Simulation summary

Formula & Case & Theory & Remark & Result \\
\hline
gaseous BCl2(NiPr2) & name: dichloro(diisopropylamino)borane & B2GP-PLYP-D3(BJ)//ωB97X-D3(BJ) & not checked against measurements; the ion is at best metastable; a dipole-bound anion wouldn't show in this basis & EA_ad -0.61 eV \\
gaseous CuClBr & name: bromochlorocopper & B2GP-PLYP-D3(BJ)//ωB97X-D3(BJ) & this method's mean absolute error is over its lab check's limit; the double hybrid and the other functionals disagree & EA_ad 4.94 eV \\
gaseous YCl(OtBu) & name: (tert-butoxo)chloroyttrium & ωB97M-V//ωB97X-D3(BJ) & not checked against measurements & EA_ad 1.15 eV \\
gaseous MnCp(CO)2(NCMe) & name: (acetonitrile)dicarbonyl(cyclopentadienyl)manganese & ωB97M-V//ωB97X-D3(BJ) & not checked against measurements; the double hybrid and the other functionals disagree; the ion may have a lower form & adiabatic electron affinity (anion is a weakly bound complex of fragments) 0.67 eV \\
gaseous AcOtBu & name: tert-butyl acetate & CCSD(T)//ωB97X-D3(BJ) & not checked against measurements; the ion is at best metastable & adiabatic electron affinity (anion is a weakly bound complex of fragments) -0.21 eV; VDE of the anionic complex of weakly interacting fragments 3.08 eV \\
gaseous FeO & name: iron monoxide & CCSD(T)//ωB97X-D3(BJ) & - & EA_ad 1.51 eV \\
gaseous CuCp(C2H4) & name: (cyclopentadienyl)(ethylene)copper & CCSD(T)//ωB97X-D3(BJ) & not checked against measurements; the ion is at best metastable; a dipole-bound anion wouldn't show in this basis & adiabatic electron affinity (AEA) for forming the rearranged anion -0.38 eV \\
gaseous W(CO)5(CNMe) & name: pentacarbonyl(methyl isocyanide)tungsten & PBE0-D3(BJ)//ωB97X-D3(BJ) & not checked against measurements & adiabatic electron affinity (anion is a weakly bound complex of fragments) 0.35 eV; VDE of the anionic complex of weakly interacting fragments 2.81 eV \\
gaseous Ge(Me-amd)2 & name: bis(N,N'-dimethylacetamidinato)germanium & B2GP-PLYP-D3(BJ)//ωB97X-D3(BJ) & not checked against measurements; the ion is at best metastable & adiabatic electron affinity (AEA) for forming the rearranged anion -0.86 eV; vertical detachment energy of the rearranged anion 0.37 eV \\
gaseous TiH3 & name: titanium trihydride & CCSD(T)//ωB97X-D3(BJ) & - & EA_ad 1.11 eV \\
gaseous P(NH2)(OtBu)2 & name: aminobis(tert-butoxy)phosphine & r²SCAN-D4//ωB97X-D3(BJ) & not checked against measurements; the ion is at best metastable & adiabatic electron affinity (anion is a weakly bound complex of fragments) 0.07 eV; VDE of the anionic complex of weakly interacting fragments 2.32 eV \\
gaseous AlMe2(AsH3) & name: (arsine)dimethylaluminium & r²SCAN-D4//ωB97X-D3(BJ) & not checked against measurements; another form is lower in this method & adiabatic electron affinity (anion is a weakly bound complex of fragments) 0.53 eV; VDE of the anionic complex of weakly interacting fragments 1.10 eV \\